Calculated properties

HSE06+D3 predicts that C2H8ClN5O [P-1] has a theoretical minimum direct band gap of 5.978 eV. DFT-HSE06 predicts that Ag2P2O7 [C2/m] has a theoretical minimum direct band gap of 0.670 eV. AK13 gives triclinic Sb<sub>4</sub>Ta<sub>2</sub>O<sub>11</sub> [P-1, triclinic] (+1.5% equibiaxial strain in (001)) a theoretical minimum direct band gap of 3.373 eV. DFT-PBEsol gives MgZn7S7Se [P3m1] (on the lattice of CdZn7S7Se) a theoretical minimum direct band gap of 1.586 eV. MS2 gives MgTlAlTe4 [I-4] (on the lattice of MgInAlTe4) a theoretical minimum direct band gap of 1.060 eV. DFT-HSE06 predicts that tetragonal K<sub>2</sub>LiAg<sub>3</sub>V<sub>2</sub>O<sub>8</sub> [P-4, tetragonal] (+1% equibiaxial strain in (001)) has a theoretical minimum direct band gap of 3.098 eV. DD-r²SCANH predicts that Be2Zn3S3Te2 [R3m] (+1.8% shear strain between [0001] and [1-100]) has a theoretical minimum direct band gap of 1.943 eV. DFT-HSE06 gives monoclinic CdBi<sub>2</sub>S<sub>4</sub> [C2/m, monoclinic] a theoretical minimum direct band gap of 2.335 eV and a directionally averaged hole effective mass (harmonic mean) of 0.804 m_e. LMBJ gives tetragonal SiC (silicon carbide) [I-4, tetragonal] a theoretical minimum direct band gap of 2.060 eV. Measurements on SiC (3C, F-43m) find a smallest direct gap of 6.0 eV (298 K). DFT-HSE06 gives trigonal MgHg<sub>5</sub>SeTe<sub>5</sub> [P3m1, trigonal] a theoretical minimum direct band gap of 0.195 eV. SCAN predicts that monoclinic Y<sub>6</sub>ScAlN<sub>8</sub> [P2/m, monoclinic] has a theoretical minimum direct band gap of 0.627 eV. r²SCAN+D3(BJ) gives YAlCl6 [C2] (+1% biaxial strain in the (001) plane) a theoretical minimum direct band gap of 5.046 eV. vdW-DF3-opt2 predicts that orthorhombic ZnSnO<sub>2</sub> [Imma, orthorhombic] has a theoretical minimum direct band gap of 1.883 eV. evGW0@r²SCAN gives Y5N3O3 [Pmm2] a theoretical minimum direct band gap of 3.602 eV. DFT-PBEsol predicts that monoclinic H<sub>8</sub>NC<sub>3</sub>Cl [P2<sub>1</sub>/c, monoclinic] (uniaxial [010] strain of +2.4%) has a theoretical minimum direct band gap of 5.744 eV. HSE06+D3(BJ) gives C3H6N8 [P-1] (at 0.5 GPa) a theoretical minimum direct band gap of 5.255 eV. DFT-HSE06 gives rhombohedral La<sub>2</sub>OSeF<sub>2</sub> [R-3m, rhombohedral] (P = 4 GPa) a theoretical minimum direct band gap of 4.148 eV. r²SCAN+D3(BJ) predicts that C7H3ClN2O2 [P-1] has a theoretical minimum direct band gap of 2.909 eV. DFT-PBEsol gives YHfNO2 [I212121] (at 20 GPa) a theoretical minimum direct band gap of 2.885 eV. DFT-HSE06 predicts that CsMg2I5 [C2] has a theoretical minimum direct band gap of 4.600 eV. DFT-PBEsol gives orthorhombic Pb<sub>3</sub>Mg<sub>2</sub>Se<sub>2</sub>Te<sub>3</sub> [Immm, orthorhombic] a theoretical minimum direct band gap of 1.050 eV. HSE06+D3 predicts that C24H18N6 [P-1] (-1.2% biaxial strain in the (010) plane) has a theoretical minimum direct band gap of 0.654 eV. mTASK gives LiTcO4 [Cmcm] a theoretical minimum direct band gap of 4.352 eV. DSH gives monoclinic Pb<sub>2</sub>CdZnSe<sub>4</sub> [Pm, monoclinic] a theoretical minimum direct band gap of 2.711 eV.